Computed values

GeAsSe (space group Pnna), +2.25% [010] uniaxial strain, lateral dimensions fixed by r2SCAN+D3(BJ) → E(ε) − E(0) 2.905 meV/atom, uniaxial stress (tension positive) 1.598 GPa
HfSTe (space group R$\bar{3}$m) by HSE06+D3(BJ) → formation enthalpy -1.41 eV per atom
HfSnS$_2$Te$_2$ (space group P3m1) by HSE06+D3(BJ) → bulk modulus K 38 GPa
SnSi$_4$Ge$_2$C (space group Pm), under biaxial strain of -1% in the (001) plane by r2SCAN+SOC → electronic density of states near the Fermi level (within about 0.2 eV) 0.110 states/eV per atom, E(ε) − E(0) 2.458 meV/atom, average of the two in-plane principal stresses (tension taken as positive) -2.013 GPa
Au$_7$Sn (space group Fm$\bar{3}$m) by LAK → formation enthalpy 0.04 eV per atom
Ti$_2$AgPdGa$_2$ (space group P$\bar{6}$m2), under an applied pressure of 12 GPa by PET-OMAD-S (machine-learned potential) → atomic volume 14.2 Å^3/atom
Nb$_2$Ag (space group P4/nmm) by MACE-MPA-0 (machine-learned potential) → bulk modulus K 123 GPa
BaAl$_2$SnO$_6$ (space group P$\bar{3}$m1) by rVV10 (remark: doubtful: the cell is unstable against strain in DFT) → stiffness matrix element C11 114.8 GPa, stiffness matrix element C12 105.9 GPa, stiffness matrix element C13 125.5 GPa, stiffness matrix element C33 279.0 GPa, stiffness matrix element C44 79.65 GPa
Sc$_4$N$_2$O$_3$ (space group C2/m) by r²SCAN → lowest zone-centre optic mode frequency (negative when imaginary) 148.8 cm⁻¹, isotropic average of the lattice thermal conductivity tensor at 300 K 10.75 W/m·K, isotropic average of the lattice thermal conductivity tensor at 300 K in the absence of isotopic disorder 10.75 W/m·K
ZrCu$_4$Al (space group F$\bar{4}$3m) by MS2 → electronic density of states near the Fermi level (within about 0.2 eV) 0.582 states/eV per atom
Sb$_2$Se$_2$Te (space group R$\bar{3}$m), -1% strain applied along the [11$\bar{2}$0] axis by HSE06+D3(BJ) → calculated band gap E$_g$ 0.43 eV
BaNi$_3$Li$_2$ (space group P6/mmm) by AM05 → formation enthalpy 0.16 eV per atom